First-principles data

When the reaction PtOF(g) → PtF(g) + O(g) is calculated with r2SCAN-D4//ωB97X-D3(BJ) (remark: not checked against measurements; a ground state's spin is unsure), the bond cleavage energy at 0 K is 4.92 eV.

We ran scalar-relativistic MP2 on an isolated pair of neutral Zn and Cs atoms (lowest electronic state found, classical scattering by the repulsive part of the potential, by centre-of-mass energy) (remark: not checked against measurements) and found that its transport cross section at 100 eV is 4.69 Å², its transport cross section at 300 eV is 2.92 Å², its transport cross section at 1000 eV is 1.64 Å² and its transport cross section at 3000 eV is 0.862 Å².

We ran ωB97M-V//r2SCAN+rVV10 on adsorption structure of NH$_{3}$ on bare, non-hydroxylated α-MoO$_{3}$(010) (molecular adsorption, coverage 0.77 nm⁻²) and found that its adsorption energy E$_{ads}$ (negative = exothermic) is -0.37 eV.

When the gas-phase dissociation SiH2(NHtBu)2 → SiH(NHtBu)2 + H is calculated with PBE0-D3(BJ)//ωB97X-D3(BJ) (remark: not checked against measurements), the bond cleavage energy at 0 K is 3.75 eV.